First-principles data

Crystal & Space group & Functional & Remark & Result \\
\hline
ZnTe & P63/mmc & HSE12 & - & density of states within about 0.4 eV of the Fermi level 0.243 states/eV per atom \\
TiMnAl2 & P4/mmm & HSE & doubtful: the cells may be in different spin or electronic states, so their differences needn't come from the stated change & density of states within about 0.4 eV of the Fermi level 0.374 states/eV per atom; spin polarisation near the Fermi level -39.13 % \\
Pt8B3C & P4/mmm & SCAN & - & density of states within about 0.4 eV of the Fermi level 0.293 states/eV per atom \\
tetragonal NiPdAu2In8 & I4/mmm & r²SCAN & - & density of states within about 0.4 eV of the Fermi level 0.350 states/eV per atom \\
cubic Sc3ZnO & Pm-3m & HSE & - & density of states within about 0.4 eV of the Fermi level 0.357 states/eV per atom \\
monoclinic PdTe5 & P2/m & GGA-PBEsol & - & density of states within about 0.4 eV of the Fermi level 0.458 states/eV per atom \\
monoclinic ScGa3Se4Te2 & C2 & r²SCAN & - & density of states within about 0.4 eV of the Fermi level 0.314 states/eV per atom \\
Ag2Ge4Sb5As & Cm & HSE & - & density of states within about 0.4 eV of the Fermi level 0.117 states/eV per atom \\
orthorhombic ordered Rh3As0.5P1.5 & Fmm2 & vdW-DF-cx & - & density of states within about 0.4 eV of the Fermi level 0.576 states/eV per atom \\
tetragonal V2Se & P4/nmm & BEEF-vdW & - & density of states within about 0.4 eV of the Fermi level 0.841 states/eV per atom \\
monoclinic Al6SbAsTe4 & C2/m & HSE & - & density of states within about 0.4 eV of the Fermi level 0.244 states/eV per atom; energy of mixing from Al3SbTe2 and Al3AsTe2 in the Immm structure 2.151 meV/atom \\
orthorhombic ordered Ba0.5Sr0.5PdSiGe2 & Amm2 & r²SCAN & - & density of states within about 0.4 eV of the Fermi level 0.339 states/eV per atom; energy of mixing from BaPdSiGe2 and SrPdSiGe2 in the I4mm structure 2.348 meV/atom \\